Simulation summary

crystal	symmetry	functional	result
Nb7N12	P-6	r2SCAN	net moment 0.00 μB/atom
SnNiMgCa	F-43m	PBE	net moment 0.00 μB/atom
Ta2CaCs2O7	I4/mmm	r2SCAN+rVV10	bulk modulus 85 GPa
SbAsTe3	R3c	HSE06	calculated band gap 1.25 eV